First-principles data

formula, case, method, remark, result
C diffusing outward at the Ni(111) surface in the ferromagnetic state, "C coverage 2.1 nm⁻², lowest-energy subsurface site (depth ≤ 2.15 Å) → lowest-energy adsorption site", r2SCAN+rVV10 on rescaled rev-vdW-DF2 geometries, the same calculation in rev-vdW-DF2 missed its lab check, overall activation barrier Ea (not ZPE-corrected) 1.25 eV
Ge(111) with one F on each top Ge atom, "etch step (*Ge)GeF3 + F(g) → *Ge• + GeF4(g) (F• breaking the last Ge-Ge back bond; once the site has reacted with 2 F2), simulation cell with a 1.25 nm² cross-section parallel to the surface", rev-vdW-DF2//r2SCAN+rVV10, r2SCAN+rVV10 missed its lab check on barriers; an adsorbed atom starts beneath the surface; its electronic state is in doubt; no saddle was found; semilocal DFT tends to lower or remove radicals' barriers, "overall energy barrier, desorption included (largest energy rise from any state to any later state) 0.33 eV"
O out-diffusion at the Si-terminated C49-TiSi2(021) surface, "axes a < c < b, 1.2 O atoms/nm², from its most stable site 2.37 to 4.73 Å deep to that up to 2.37 Å deep", r2SCAN+rVV10 on rescaled rev-vdW-DF2 geometries, not checked against measurements; the real surface would probably be partly covered by its own adatoms, overall activation barrier Ea (not ZPE-corrected) 0.46 eV
hydroxylated bixbyite In2O3(111) with 3.4×10¹⁴ cm⁻² bridging OH groups, "reaction O-H* + InEt2(hmds) → O-InEt2* + SiMe3(NHSiMe3) (first ligand exchange; hmds = bis(trimethylsilyl)amido), cell cross-section 1.78 nm² parallel to the surface", rev-vdW-DF2//r2SCAN+rVV10, "r2SCAN+rVV10 missed its lab check on barriers; the path ends above the lowest product, and the step's own rise may be far lower", "overall activation energy, largest rise from any state to a later one, with desorption included 1.48 eV"
clean α-Al2O3(1-102) surface, "etch step *Al + *OH + HF(g) → *Al-F + H2O(g) (HF turning OH into H2O; once the site has reacted with 1 HF), computational cell spanning 1.22 nm² in the surface plane", RPBE//r2SCAN+rVV10, not checked against measurements; a better way to the gas may need less; a lower path may exist, "overall activation energy (maximum energy rise from any state to any later state, desorption included) 1.86 eV"
β-Si3N4(0001) with a NH2 coverage of 6.0 nm⁻² and a NH coverage of 6.0 nm⁻², "etch step (*N)2(*NH)Si(NH2) + HF(g) + H2O(g) → (*N)2SiF(NH2)···*NH2 + H2O(g) (HF adding across the Si-N back bond (to *NH), with H2O as the proton's relay), simulation cell with a 1.50 nm² cross-section parallel to the surface", RPBE//r2SCAN+rVV10, r2SCAN+rVV10 missed its lab check on barriers; a better way to the gas may need less; a lower path may exist, "overall energy barrier, desorption included (largest energy rise from any state to any later state) 1.72 eV"
CuCl(110) surface, "ligand transfer Cl* + Htfac → tfac* + HCl (tfac = trifluoroacetylacetonate), which hands tfac to a top Cu atom (originally bonded to 3 Cl), simulation cell with a 1.60 nm² cross-section parallel to the surface", HSE06-D3(BJ)//r2SCAN+rVV10, "r2SCAN+rVV10 missed its lab check on barriers; includes a rearrangement after desorption; no saddle was found; the whole slab distorted, so it may not be the real surface", "overall energy barrier, desorption included (largest energy rise from any state to any later state) 2.41 eV"
bare m-HfO2(-111) surface, "etch step *OH + *OH → *O + H2O(g) (H2O forming from OH and a neighbouring OH; once the site has reacted with 2 HF), simulation cell with a 1.31 nm² cross-section parallel to the surface", RPBE//r2SCAN+rVV10, not checked against measurements; a better way to the gas may need less; a higher saddle may lie on the way; other bonds change too; the initial surface may have a lower form; the reference surface relaxed to a lower form; the saddle covers only a later part of the step, "overall energy barrier, desorption included (largest energy rise from any state to any later state) 2.08 eV"
hydroxylated monoclinic ZrO2(-111) with 4.5 bridging OH/nm², "reaction O-H* + (O)2Zr(NMe2)2* → (O)3Zr(NMe2)* + HNMe2 (later ligand exchange; following O-H* + Zr(NMe2)4 → O-Zr(NMe2)3* + HNMe2 and then O-H* + O-Zr(NMe2)3* → (O)2Zr(NMe2)2* + HNMe2; the grafted Zr is bonded to four O of the surface), cell cross-section 1.33 nm² parallel to the surface", r2SCAN+rVV10, "this method missed its lab check on barriers; may be largely strain; the path ends above the lowest product, and the step's own rise may be far lower", "overall activation energy, largest rise from any state to a later one, with desorption included 1.79 eV"
nitrogen ingress at the Al/Ni-terminated (110) face of NiAl, "N_ads → N_sub for the weakest-bound of 7 adatoms per cell (10.0 atoms nm⁻²), minimum-energy sites, subsurface site taken within the first 2.15 Å, coadsorbates staying on the surface", RPBE on rescaled rev-vdW-DF2 geometries, "not checked against measurements; the layer reconstructs the surface, and other reconstructions may be lower; metastable, as a structure with a displaced host atom lies over 1 eV lower", overall activation barrier Ea (not ZPE-corrected) 1.76 eV
Ru(10-10) whose terrace holds 4.4 F atoms per nm², "etch step *RuF2 + *F → RuF3(g) (the Ru is an adatom, and takes F from the terrace), simulation cell with a 0.92 nm² cross-section parallel to the surface", r2SCAN+rVV10, not checked against measurements; r2SCAN+rVV10's magnetism here may be an artefact; the open-shell product is less sure, "overall energy barrier, desorption included (largest energy rise from any state to any later state) 4.73 eV"
(10-10) surface of AlN with one NH2 group on each outermost aluminum atom and one hydrogen atom on each outermost nitrogen atom, "reaction N-H* + BCl3 → N-BCl2* + HCl (first ligand exchange), calculated in a cell of 0.93 square nanometers", HSE06-D3(BJ)//r2SCAN+rVV10, "r2SCAN+rVV10 missed its lab check on barriers; the path ends above the lowest product, and the step's own rise may be far lower", "overall activation energy (maximum energy increase from any state to any later state, including desorption) 1.36 eV"
amorphous InGaZnO4 with 6.9 OH per nm², "reaction O-H* + Zr(NMe2)4 → O-Zr(NMe2)3* + HNMe2 (first ligand exchange), 1.16 nm² cell", r2SCAN+rVV10, "this method missed its lab check on barriers; no saddle was found; one patch of a glass that a learned potential made; the barrier from the intact adsorbed state is unknown; the path ends above the lowest product, and the step's own rise may be far lower", "overall activation energy (maximum energy increase from any state to any later state, including desorption) 1.15 eV"
inward hopping of F at the Nb (110) facet, "fluorine at 1.6 atoms per nm², moving from its lowest energy minimum at depths up to 2.15 Å to its lowest at depths of 2.15 to 4.3 Å", rev-vdW-DF2, not checked against measurements; a lower minimum on the outer side makes the barrier from there higher, overall activation barrier Ea (not ZPE-corrected) 0.00 eV; barrier zero-point correction ΔZPE -0.01 eV; attempt frequency ν0 (T = 300 °C) 4.3e+12 s⁻¹
α-AlF3(11-20), "ligand transfer F* + Hacac → acac* + HF, which hands acac to a top Al atom (originally bonded to 5 F), simulation cell with a 1.39 nm² cross-section parallel to the surface", rev-vdW-DF2//r2SCAN+rVV10, r2SCAN+rVV10 missed its lab check on barriers; a lower path may exist; the product has a lower form; the saddle may be that of another motion, "overall energy barrier, desorption included (largest energy rise from any state to any later state) 1.45 eV"
HfF4(100) with one added HfF4 unit, "ligand transfer F* + HCl → Cl* + HF, which hands Cl to the added Hf atom (originally bonded to 6 F), 1.52 nm² cell", ωB97M-V//r2SCAN+rVV10, r2SCAN+rVV10 missed its lab check on barriers; a more strongly bound state lies off this path, "overall energy barrier, desorption included (largest energy rise from any state to any later state) 0.75 eV"